- ordered HgSe₀.₂₅Te₀.₂₅S₀.₅ (Pmm2, #25): LDA energy of mixing from Hg4SeTe3 and Hg4SeS3 in the Pmm2 structure 15.12 meV/atom